Relaxed structures from a DFT study of Cr on Al's site at the top of the slip by [001] on (110) in RuAl (Pm-3m)

They can include metastable forms and reference structures, such as a clean host or a free molecule. Learned potentials proposed many of the starting structures, and made any amorphous part.

A guest at one site (Al59CrRu60, net moment 3 μB), relaxed in r2SCAN with the slip held:
120
Lattice="0 8.4377 0 -8.9495 0 0 -1.4916 0 21.4073" pbc="T T T"
Al -7.458 0 1.016
Al -4.482 0 1.006
Al -1.486 0 1.005
Ru -8.947 2.111 1.044
Ru -5.968 2.111 1.046
Ru -2.983 2.109 1.044
Al -7.458 4.219 1.027
Al -4.476 4.219 1.024
Al -1.49 4.219 1.024
Ru -8.947 6.327 1.044
Ru -5.968 6.327 1.046
Ru -2.983 6.329 1.044
Ru -8.952 0 3.115
Ru -5.965 0 3.115
Ru -2.984 0 3.097
Ru -8.95 4.219 3.134
Ru -5.965 4.219 3.134
Ru -2.982 4.219 3.127
Al -7.459 2.111 3.177
Al -4.475 2.112 3.165
Al -1.491 2.112 3.166
Al -7.459 6.327 3.177
Al -4.475 6.325 3.165
Al -1.491 6.326 3.166
Al -7.458 0 5.2
Al -4.447 0 5.193
Al -1.521 0 5.189
Al -7.457 4.219 5.233
Al -4.476 4.219 5.24
Al -1.49 4.219 5.24
Ru -8.96 2.094 5.292
Ru -5.956 2.094 5.289
Ru -2.983 2.114 5.278
Ru -8.96 6.344 5.292
Ru -5.956 6.344 5.289
Ru -2.983 6.324 5.278
Ru -2.982 0 7.347
Ru -8.943 0 7.355
Ru -5.975 0 7.357
Al -4.458 2.12 7.409
Al -1.51 2.121 7.41
Al -7.458 2.156 7.355
Ru -8.955 4.219 7.362
Ru -5.959 4.219 7.364
Ru -2.983 4.219 7.361
Al -7.458 6.282 7.355
Al -4.458 6.317 7.409
Al -1.51 6.317 7.41
Cr -7.462 0 9.14
Al -4.455 0 9.333
Al -1.511 0 9.334
Al -7.458 4.219 9.322
Al -4.483 4.219 9.334
Al -1.483 4.219 9.331
Ru -8.877 2.037 9.604
Ru -6.037 2.035 9.604
Ru -2.984 2.119 9.629
Ru -2.984 6.318 9.629
Ru -8.877 6.4 9.604
Ru -6.037 6.403 9.604
Ru -7.461 0 11.487
Ru -4.497 0 11.768
Ru -1.469 0 11.77
Ru -7.457 4.219 11.755
Ru -4.42 4.219 11.774
Ru -1.545 4.219 11.768
Al -8.969 2.134 12.052
Al -5.947 2.134 12.052
Al -2.983 2.087 12.07
Al -8.969 6.304 12.052
Al -5.947 6.303 12.052
Al -2.983 6.351 12.07
Al -8.94 0 13.954
Al -5.975 0 13.953
Al -2.983 0 13.971
Ru -7.458 2.109 14.008
Ru -4.48 2.104 14.033
Ru -1.488 2.103 14.031
Al -8.958 4.219 13.961
Al -5.959 4.219 13.962
Al -2.98 4.219 13.998
Ru -7.458 6.329 14.008
Ru -4.48 6.334 14.033
Ru -1.488 6.335 14.031
Ru -7.458 0 16.075
Ru -4.479 0 16.09
Ru -1.488 0 16.09
Al -8.946 2.11 16.135
Al -5.971 2.11 16.136
Al -2.982 2.109 16.14
Ru -7.458 4.219 16.084
Ru -4.477 4.219 16.097
Ru -1.489 4.219 16.097
Al -8.946 6.327 16.135
Al -5.971 6.327 16.136
Al -2.982 6.329 16.14
Al -8.945 0 18.194
Al -5.972 0 18.196
Al -2.983 0 18.198
Ru -7.458 2.111 18.24
Ru -4.476 2.109 18.243
Ru -1.491 2.109 18.243
Al -8.947 4.219 18.201
Al -5.97 4.219 18.201
Al -2.982 4.219 18.205
Ru -7.458 6.326 18.24
Ru -4.476 6.329 18.243
Ru -1.491 6.329 18.243
Ru -7.461 0 20.316
Ru -4.477 0 20.315
Ru -1.489 0 20.315
Al -8.948 2.11 20.347
Al -5.968 2.11 20.348
Al -2.982 2.109 20.347
Ru -7.459 4.219 20.324
Ru -4.475 4.219 20.322
Ru -1.49 4.219 20.323
Al -8.948 6.327 20.347
Al -5.968 6.328 20.348
Al -2.982 6.328 20.347

A guest at one site (Al59CrRu60, net moment 2.6 μB), relaxed in r2SCAN with the slip held:
120
Lattice="0 8.4377 0 -8.9495 0 0 -1.4916 0 21.4073" pbc="T T T"
Al -7.459 0 1.022
Al -4.475 0 1.02
Al -1.491 -0.001 1.02
Ru -8.949 2.109 1.034
Ru -5.966 2.109 1.035
Ru -2.983 2.109 1.028
Al -7.459 4.219 1.022
Al -4.475 4.219 1.02
Al -1.491 4.219 1.02
Ru -8.949 6.328 1.043
Ru -5.966 6.328 1.043
Ru -2.983 6.328 1.042
Ru -8.95 0.004 3.128
Ru -5.966 0.004 3.128
Al -7.459 2.109 3.149
Al -4.463 2.109 3.14
Al -1.503 2.109 3.141
Ru -8.95 4.215 3.128
Ru -5.966 4.214 3.128
Ru -2.983 4.222 3.122
Ru -2.983 8.435 3.122
Al -7.458 6.328 3.161
Al -4.477 6.328 3.164
Al -1.489 6.328 3.163
Al -7.458 0.005 5.235
Al -7.458 4.214 5.235
Al -4.473 4.22 5.228
Al -1.493 4.22 5.228
Al -4.473 8.437 5.228
Al -1.493 8.437 5.228
Ru -8.947 2.109 5.266
Ru -5.969 2.109 5.263
Ru -2.983 2.109 5.268
Ru -8.95 6.328 5.277
Ru -5.966 6.328 5.277
Ru -2.984 6.328 5.268
Ru -2.983 0.003 7.339
Ru -8.951 4.22 7.338
Ru -5.964 4.221 7.338
Ru -2.983 4.216 7.339
Ru -8.951 8.436 7.338
Ru -5.964 8.435 7.338
Cr -7.455 2.109 7.377
Al -4.489 2.109 7.384
Al -1.479 2.109 7.386
Al -7.459 6.328 7.387
Al -4.458 6.328 7.393
Al -1.51 6.328 7.392
Al -7.458 0.032 9.3
Al -7.458 4.187 9.3
Al -4.471 4.227 9.31
Al -1.494 4.225 9.31
Al -4.471 8.43 9.31
Al -1.494 8.432 9.31
Ru -8.977 2.109 9.608
Ru -5.935 2.109 9.61
Ru -2.984 2.109 9.615
Ru -8.936 6.328 9.608
Ru -5.987 6.328 9.608
Ru -2.981 6.328 9.616
Ru -7.455 4.225 11.742
Ru -7.455 8.432 11.742
Ru -4.467 0.002 11.753
Ru -1.501 0.001 11.752
Ru -4.467 4.217 11.753
Ru -1.501 4.218 11.752
Al -8.949 2.109 12.054
Al -5.969 2.109 12.055
Al -2.983 2.109 12.058
Al -8.954 6.328 12.056
Al -5.962 6.328 12.056
Al -2.984 6.328 12.06
Al -5.967 -0.001 13.971
Al -2.982 0.002 13.979
Ru -7.459 2.109 14.022
Ru -4.476 2.109 14.025
Ru -1.49 2.109 14.026
Al -8.949 4.22 13.969
Al -5.967 4.219 13.971
Al -2.982 4.217 13.979
Ru -7.459 6.328 14.024
Ru -4.475 6.328 14.028
Ru -1.493 6.328 14.028
Al -8.949 8.436 13.969
Ru -7.458 0 16.091
Ru -4.477 0 16.093
Ru -1.489 0 16.093
Al -8.949 2.109 16.134
Al -5.968 2.109 16.133
Al -2.983 2.109 16.133
Ru -7.458 4.219 16.091
Ru -4.477 4.219 16.093
Ru -1.489 4.219 16.093
Al -8.95 6.328 16.135
Al -5.967 6.328 16.136
Al -2.983 6.328 16.139
Al -8.949 0 18.203
Al -5.968 0 18.203
Al -2.982 0 18.201
Ru -7.458 2.109 18.238
Ru -4.475 2.109 18.237
Ru -1.491 2.109 18.237
Al -8.949 4.218 18.203
Al -5.968 4.219 18.203
Al -2.982 4.219 18.201
Ru -7.459 6.328 18.241
Ru -4.476 6.328 18.242
Ru -1.491 6.328 18.242
Ru -7.459 0 20.321
Ru -4.475 0 20.32
Ru -1.492 0 20.32
Al -8.949 2.109 20.34
Al -5.968 2.109 20.337
Al -2.98 2.109 20.337
Ru -7.459 4.219 20.321
Ru -4.475 4.219 20.32
Ru -1.492 4.219 20.32
Al -8.949 6.328 20.346
Al -5.967 6.328 20.347
Al -2.982 6.328 20.347

A guest at one site (Al59CrRu60, net moment 6 μB), relaxed in r2SCAN with the slip held:
120
Lattice="0 8.4377 0 -8.9495 0 0 -1.4916 0 21.4073" pbc="T T T"
Al -7.459 0 1.018
Al -4.462 0 1.003
Al -1.504 0 1.005
Ru -8.949 2.104 1.045
Ru -5.966 2.104 1.046
Ru -2.983 2.112 1.038
Al -7.459 4.219 1.024
Al -4.479 4.219 1.023
Al -1.488 4.219 1.022
Ru -8.949 6.334 1.045
Ru -5.966 6.334 1.046
Ru -2.983 6.326 1.038
Ru -8.95 0 3.126
Ru -5.965 0 3.123
Ru -2.986 0 3.127
Ru -8.952 4.219 3.136
Ru -5.965 4.219 3.134
Ru -2.982 4.219 3.12
Al -7.458 2.109 3.163
Al -4.471 2.112 3.156
Al -1.495 2.11 3.156
Al -7.458 6.329 3.163
Al -4.471 6.326 3.156
Al -1.495 6.327 3.156
Cr -7.456 0 5.197
Al -4.491 0 5.232
Al -1.476 0 5.231
Al -7.458 4.219 5.226
Al -4.455 4.219 5.227
Al -1.512 4.219 5.229
Ru -8.948 2.104 5.268
Ru -5.968 2.103 5.268
Ru -2.984 2.1 5.27
Ru -8.948 6.334 5.268
Ru -5.968 6.334 5.268
Ru -2.984 6.337 5.27
Ru -8.947 0 7.338
Ru -5.968 0 7.339
Ru -2.981 0 7.34
Ru -8.949 4.219 7.328
Ru -5.965 4.219 7.326
Ru -2.983 4.219 7.343
Al -7.459 2.104 7.381
Al -4.475 2.11 7.39
Al -1.493 2.111 7.389
Al -7.459 6.334 7.381
Al -4.475 6.328 7.39
Al -1.493 6.327 7.389
Al -7.458 0 9.31
Al -4.466 0 9.315
Al -1.499 0 9.316
Al -7.456 4.219 9.298
Al -4.481 4.219 9.304
Al -1.485 4.219 9.304
Ru -8.948 2.107 9.61
Ru -5.97 2.106 9.61
Ru -2.983 2.113 9.613
Ru -8.948 6.33 9.61
Ru -5.97 6.332 9.61
Ru -2.983 6.324 9.613
Ru -7.459 4.219 11.741
Ru -4.472 4.219 11.748
Ru -1.496 4.219 11.749
Ru -7.454 0 11.752
Ru -4.477 0 11.755
Ru -1.487 0 11.754
Al -8.95 2.111 12.055
Al -5.967 2.112 12.054
Al -2.984 2.108 12.057
Al -8.95 6.327 12.055
Al -5.967 6.326 12.054
Al -2.984 6.329 12.057
Al -8.948 0 13.977
Al -5.966 0 13.977
Al -2.982 0 13.977
Ru -7.459 2.11 14.023
Ru -4.476 2.11 14.023
Ru -1.492 2.11 14.024
Al -8.949 4.219 13.972
Al -5.965 4.219 13.974
Al -2.983 4.219 13.977
Ru -7.459 6.327 14.023
Ru -4.476 6.328 14.023
Ru -1.492 6.328 14.024
Ru -7.458 0 16.094
Ru -4.475 0 16.093
Ru -1.491 0 16.093
Al -8.95 2.108 16.135
Al -5.967 2.11 16.135
Al -2.983 2.11 16.134
Ru -7.459 4.219 16.092
Ru -4.475 4.219 16.095
Ru -1.49 4.219 16.093
Al -8.95 6.329 16.135
Al -5.967 6.328 16.135
Al -2.983 6.328 16.134
Al -8.949 0 18.202
Al -5.969 0 18.199
Al -2.98 0 18.198
Ru -7.458 2.11 18.24
Ru -4.475 2.11 18.241
Ru -1.492 2.109 18.24
Al -8.949 4.219 18.202
Al -5.968 4.219 18.204
Al -2.982 4.219 18.204
Ru -7.458 6.328 18.24
Ru -4.475 6.328 18.241
Ru -1.492 6.328 18.24
Ru -7.458 0 20.318
Ru -4.475 0 20.31
Ru -1.492 0 20.318
Al -8.949 2.108 20.347
Al -5.967 2.11 20.344
Al -2.981 2.111 20.345
Ru -7.46 4.219 20.322
Ru -4.476 4.219 20.322
Ru -1.489 4.219 20.322
Al -8.949 6.329 20.347
Al -5.967 6.327 20.344
Al -2.981 6.326 20.345

A guest at one site (Al59CrRu60, net moment 4.9 μB), relaxed in r2SCAN with the slip held:
120
Lattice="0 8.4377 0 -8.9495 0 0 -1.4916 0 21.4073" pbc="T T T"
Al -4.475 0.001 1.021
Al -1.492 0.001 1.021
Ru -2.984 2.109 1.032
Al -7.458 4.229 1.012
Al -4.475 4.218 1.021
Al -1.492 4.218 1.021
Ru -2.983 6.328 1.04
Al -7.458 8.428 1.012
Ru -8.932 2.109 1.066
Ru -5.983 2.109 1.065
Ru -8.952 6.328 1.06
Ru -5.963 6.328 1.059
Ru -8.929 0.031 3.125
Ru -5.986 0.032 3.125
Ru -2.983 0.001 3.121
Ru -8.929 4.188 3.125
Ru -5.986 4.187 3.125
Ru -2.983 4.218 3.121
Cr -7.46 2.109 3.175
Al -4.463 2.109 3.154
Al -1.503 2.109 3.154
Al -7.457 6.328 3.16
Al -4.462 6.328 3.158
Al -1.505 6.328 3.159
Al -4.471 0.002 5.227
Al -1.495 0 5.226
Ru -8.928 2.109 5.231
Ru -5.989 2.109 5.231
Al -7.458 4.238 5.238
Al -4.471 4.217 5.227
Al -1.495 4.219 5.226
Al -7.458 8.418 5.238
Ru -2.981 2.109 5.271
Ru -8.956 6.328 5.252
Ru -5.959 6.328 5.252
Ru -2.985 6.328 5.269
Ru -8.951 0.011 7.329
Ru -5.963 0.011 7.331
Ru -8.951 4.208 7.329
Ru -5.963 4.207 7.331
Ru -2.982 4.221 7.34
Ru -2.982 8.435 7.34
Al -7.459 2.109 7.381
Al -4.467 2.109 7.396
Al -1.501 2.109 7.397
Al -7.458 6.328 7.375
Al -4.482 6.328 7.381
Al -1.486 6.328 7.38
Al -7.458 0 9.298
Al -4.476 -0.001 9.306
Al -7.458 4.219 9.298
Al -4.476 4.219 9.306
Al -1.489 4.221 9.305
Al -1.489 8.436 9.305
Ru -8.95 2.109 9.611
Ru -5.97 2.109 9.613
Ru -2.982 2.109 9.618
Ru -8.944 6.328 9.608
Ru -5.971 6.328 9.609
Ru -2.983 6.328 9.614
Ru -7.458 -0.001 11.744
Ru -4.475 0 11.749
Ru -1.491 0.001 11.749
Ru -7.458 4.219 11.744
Ru -4.475 4.219 11.749
Ru -1.491 4.218 11.749
Al -8.949 2.109 12.053
Al -5.966 2.109 12.055
Al -2.984 2.109 12.059
Al -8.95 6.328 12.053
Al -5.967 6.328 12.055
Al -2.983 6.328 12.057
Al -8.948 0 13.974
Al -5.967 0 13.974
Al -2.982 0 13.975
Ru -7.459 2.109 14.022
Ru -4.476 2.109 14.024
Ru -1.491 2.109 14.023
Al -8.948 4.219 13.974
Al -5.967 4.219 13.974
Al -2.982 4.219 13.975
Ru -7.459 6.328 14.025
Ru -4.476 6.328 14.026
Ru -1.492 6.328 14.025
Ru -7.458 0 16.094
Ru -4.475 0 16.095
Ru -1.491 0 16.095
Al -8.95 2.109 16.134
Al -5.969 2.109 16.131
Al -2.98 2.109 16.13
Ru -7.458 4.219 16.094
Ru -4.475 4.219 16.095
Ru -1.491 4.219 16.095
Al -8.951 6.328 16.137
Al -5.968 6.328 16.138
Al -2.981 6.328 16.139
Al -8.95 0.002 18.208
Al -5.967 -0.001 18.205
Ru -7.457 2.109 18.237
Ru -4.474 2.109 18.232
Ru -1.492 2.109 18.237
Al -8.95 4.217 18.208
Al -5.967 4.22 18.205
Al -2.982 4.22 18.205
Ru -7.46 6.328 18.245
Ru -4.475 6.328 18.244
Ru -1.49 6.328 18.245
Al -2.982 8.436 18.205
Ru -7.457 0.006 20.327
Ru -1.493 0.006 20.327
Al -8.949 2.109 20.343
Al -5.961 2.109 20.332
Al -2.987 2.109 20.333
Ru -7.457 4.212 20.327
Ru -4.476 4.221 20.321
Ru -1.493 4.213 20.327
Ru -4.476 8.436 20.321
Al -8.949 6.328 20.353
Al -5.971 6.328 20.352
Al -2.978 6.328 20.352

A guest at one site (Al59CrRu60, net moment 4.8 μB), relaxed in r2SCAN with the slip held:
120
Lattice="0 8.4377 0 -8.9495 0 0 -1.4916 0 21.4073" pbc="T T T"
Cr -7.457 0 1.028
Al -4.465 0 1.019
Al -1.502 0 1.018
Ru -8.929 2.078 1.04
Ru -5.986 2.078 1.038
Ru -2.983 2.108 1.039
Al -7.458 4.219 1.019
Al -4.462 4.219 1.019
Al -1.506 4.219 1.018
Ru -2.983 6.33 1.039
Ru -8.929 6.36 1.04
Ru -5.986 6.36 1.038
Ru -8.933 0 3.095
Ru -5.984 0 3.096
Ru -2.982 0 3.125
Ru -8.952 4.219 3.105
Ru -5.963 4.219 3.105
Ru -2.983 4.219 3.122
Al -7.458 2.123 3.165
Al -4.474 2.109 3.156
Al -1.493 2.11 3.156
Al -7.458 6.315 3.165
Al -4.474 6.329 3.156
Al -1.493 6.328 3.156
Al -7.458 0 5.227
Al -4.463 0 5.24
Al -1.501 0 5.24
Al -7.457 4.219 5.224
Al -4.48 4.219 5.221
Al -1.487 4.219 5.22
Ru -8.952 2.102 5.259
Ru -5.965 2.101 5.259
Ru -2.983 2.112 5.265
Ru -8.952 6.336 5.259
Ru -5.965 6.337 5.259
Ru -2.983 6.326 5.265
Ru -8.948 0 7.341
Ru -5.967 0 7.34
Ru -2.983 0 7.347
Ru -8.95 4.219 7.333
Ru -5.964 4.219 7.333
Ru -2.982 4.219 7.336
Al -7.458 2.111 7.378
Al -4.476 2.109 7.383
Al -1.493 2.109 7.384
Al -7.458 6.327 7.378
Al -4.476 6.328 7.383
Al -1.493 6.329 7.384
Al -7.458 0 9.307
Al -4.478 0 9.31
Al -1.488 0 9.309
Al -7.458 4.219 9.301
Al -4.475 4.219 9.303
Al -1.49 4.219 9.303
Ru -8.949 2.11 9.612
Ru -5.967 2.11 9.614
Ru -2.983 2.11 9.613
Ru -8.949 6.328 9.612
Ru -5.967 6.327 9.614
Ru -2.983 6.328 9.613
Ru -7.456 0 11.75
Ru -1.488 0 11.75
Ru -7.458 4.219 11.746
Ru -4.474 4.219 11.748
Ru -1.492 4.219 11.748
Ru -4.477 0 11.751
Al -8.95 2.11 12.056
Al -5.967 2.111 12.057
Al -2.984 2.109 12.057
Al -8.95 6.328 12.056
Al -5.967 6.327 12.057
Al -2.984 6.329 12.057
Al -8.949 0 13.976
Al -5.968 0 13.973
Al -2.979 0 13.971
Ru -7.459 2.11 14.025
Ru -4.476 2.11 14.026
Ru -1.492 2.11 14.024
Al -8.949 4.219 13.975
Al -5.967 4.219 13.975
Al -2.981 4.219 13.976
Ru -7.459 6.328 14.025
Ru -4.476 6.328 14.026
Ru -1.492 6.328 14.024
Ru -7.458 0 16.093
Ru -4.473 0 16.087
Ru -1.492 0 16.093
Al -8.951 2.109 16.141
Al -5.967 2.11 16.137
Al -2.981 2.111 16.137
Ru -7.458 4.219 16.096
Ru -4.475 4.219 16.096
Ru -1.491 4.219 16.096
Al -8.951 6.329 16.141
Al -5.967 6.328 16.137
Al -2.981 6.327 16.137
Al -8.95 0 18.206
Al -5.962 0 18.193
Al -2.986 0 18.195
Ru -7.456 2.102 18.247
Ru -4.475 2.11 18.241
Ru -1.493 2.102 18.248
Al -8.95 4.219 18.208
Al -5.971 4.219 18.208
Al -2.978 4.219 18.208
Ru -7.456 6.335 18.247
Ru -4.475 6.328 18.241
Ru -1.493 6.335 18.248
Ru -4.476 0 20.316
Al -8.949 2.125 20.334
Al -5.964 2.109 20.344
Al -2.984 2.108 20.344
Ru -7.453 4.219 20.338
Ru -4.476 4.219 20.32
Ru -1.498 4.219 20.338
Al -8.949 6.313 20.334
Al -5.964 6.329 20.344
Al -2.984 6.33 20.344
Ru -7.478 0 20.354
Ru -1.469 0 20.357
